First-principles data

When Mn₅H₂F₈ [Pbcn, orthorhombic] is calculated with r2SCAN+U, the E_f is -2.34 eV/atom. We ran r2SCAN on Cs2ReBr6 [Fm-3m] and found that its E_f is -1.28 eV/atom. When CdFe2Se4 [I-4] is calculated with r2SCAN, the E_f is -0.46 eV/atom. When Ni₂PtO₄ [Imma, orthorhombic] is calculated with r2SCAN+U, the E_f is -0.97 eV/atom. We ran r2SCAN on TlPaF₆ [Fm3̄m, cubic] and found that its E_f is -3.52 eV/atom. We ran r2SCAN+rVV10 on SrSnS₂ [P4₁2₁2, tetragonal] and found that its E_f is -1.45 eV/atom. We ran r2SCAN on barium titanium selenide [Pna2₁, orthorhombic] and found that its E_f is -1.76 eV/atom. We ran r2SCAN+rVV10 on Hg₃Mn₂Te₂Cl₆ [P3̄m1, trigonal] and found that its E_f is -1.06 eV/atom.